Calculated properties

[GW (G0W0 from HSE06)] LaTeI (P4/nmm): theoretical band gap = 1.38 eV